First-principles data

At the r²SCAN+rVV10 on rescaled rev-vdW-DF2 geometries level, Zr in place of one Si atom 1.9 Å below the Co/Si-terminated CoSi2(110) surface (remark: the same calculation in rev-vdW-DF2 missed its lab check on pure metals) shows a Zr-for-Si substitution energy vs. solid zirconium and silicon of 0.50 eV and a solute segregation energy (zero at the corresponding site 3.8 Å deep, negative where this site is more stable) of -0.18 eV.